CuIn4 [No. 125], (001) slab, film thickness 5.8 Å
functional: HSE06
calculated band gap: 0.00 eV